- free-standing (011) slab of polar orthorhombic (Pca21) HfO₂ with 8 cation layers, polar axis c, in-plane lattice relaxed, with areas as cut, with 1 × (OH⁻ added on the positive face and H⁺ added on the negative face) per 37 Å² cell: HSE06 on r²SCAN+rVV10 geometries (remark: not checked against measurements; sensitive to the arrangement of H; the k-mesh can miss a band edge) ionisation energy (polarization's positive face) 7.87 eV, ionisation energy (polarization's negative face) 6.69 eV, electron affinity (polarization's positive face) 2.50 eV, electron affinity (polarization's negative face) 1.32 eV, computed band gap (counting any surface states) 5.37 eV
- a free-standing (101) film of 8 cation layers cut from polar orthorhombic (Pca21) ZrO2, polar axis c, with 1 × (OH⁻ added on the positive face and H⁺ added on the negative face) per 37 Å² cell: HSE06 on r²SCAN+rVV10 geometries (remark: not checked against measurements; sensitive to the arrangement of H; the k-mesh can miss a band edge) ionisation energy (polarization's positive face) 6.91 eV, ionisation energy (polarization's negative face) 6.79 eV, electron affinity (polarization's positive face) 1.74 eV, electron affinity (polarization's negative face) 1.62 eV, computed band gap (counting any surface states) 5.17 eV
- isolated slab with 6 metal-atom layers built from bulk antipolar Pbca Hf₀.₅Zr₀.₅O₂ in the (100) orientation, Miller indices referred to a 10.0 × 5.2 × 5.1 Å cell, alternating Hf and Zr planes, 3 H₂O adsorbed per 27 Å² cell on each surface: r²SCAN+rVV10 (remark: not checked against measurements; some molecules are loosely bound and turn easily; sensitive to the arrangement of H; the k-mesh can miss a band edge) ionisation energy (face with the higher vacuum level) 7.85 eV, ionisation energy (face with the lower vacuum level) 6.47 eV, electron affinity (face with the higher vacuum level) 3.27 eV, electron affinity (face with the lower vacuum level) 1.89 eV, computed band gap (counting any surface states) 4.58 eV